Computed values

With PET-OMat-S (machine-learned potential), we obtain for InAl₂As₃ (Pmn2₁, #31) a Hill shear modulus of 33.96 GPa, a polycrystalline Young's modulus (Hill) of 85.69 GPa, a Voigt-Reuss-Hill Poisson ratio ν_VRH of 0.262, an estimated Vickers hardness (empirical correlation) of 5.127 GPa, an aggregate compressional wave velocity VP of 4.951 km/s and an aggregate shear-wave velocity VS of 2.813 km/s.

Calculations on Ga₂SiSe (I4̄2d, #122) with r²SCAN yield a Hill shear modulus of 38.24 GPa, a polycrystalline Young's modulus (Hill) of 95.77 GPa, an elastic stiffness coefficient c11 of 98.43 GPa, an elastic stiffness coefficient c12 of 48.92 GPa, an elastic stiffness coefficient c13 of 45.39 GPa and an elastic stiffness coefficient c33 of 103.5 GPa.